With r2SCAN + SOC, we obtain for K4TlF5 (space group I4/m) a valence-band spin splitting of 0.00 meV, a linear spin-splitting coefficient for holes of 0.00 eV Å, a SOC-induced conduction-band spin splitting of 0.00 meV and a SOC-induced spin-splitting parameter α (conduction band) of 0.00 eV Å.